Simulation summary

## InSe (space group C2/m), +2% uniaxial strain along [100]
HSE06+D3 results
remark: doubtful: the k-points may have missed a band edge, or a crossing of bands
calculated minimum direct band gap: 2.026 eV
experiment: unstrained InSe (rhombohedral, R3m): smallest direct gap 1.35 eV